Calculations on Sr2UTe3 (C2/m, No. 12) with DFT (PBE) yield a magnetic moment of 0.0 μB per atom.
Calculations on RbFe2S3 (Cmcm, No. 63) with r2SCAN+rVV10 yield a formation energy of -0.9 eV per atom.
With r2SCAN meta-GGA, we obtain for copper germanate (CuGeO3) (Pnma, No. 62) a density of 5.74 g/cm³ and a cohesive energy of 4.52 eV/atom. Experimentally, CuGeO3 (Pmma) has a density of 5.11 g/cm³.
Calculations on KNa4Au (I4/mcm, No. 140) with r2SCAN meta-GGA yield a density of 2.31 g/cm³, an energy above competing phases of 32 meV/atom, a cohesive energy of 1.54 eV/atom and a states at Fermi level of 0.39 per eV per atom.
With r2SCAN+rVV10, we obtain for Ba2SrSnSe4 (R-3m) a magnetic moment of 0.0 μB per atom.
With r2SCAN, an upper bound, we obtain for Mn2FeTaO6 (R3, No. 146) a depth of the polar well of 31.9 meV per atom and a barrier to reversing the polarisation of 33.4 meV per atom.
With r2SCAN+U, we obtain for Li2FeSiO4 (I212121) a formation energy of -2.5 eV per atom.
With rev-vdW-DF2, we obtain for HgGaCl4 (C2/m) a density of 3.79 g/cm³ and an energy above competing phases of 27 meV/atom.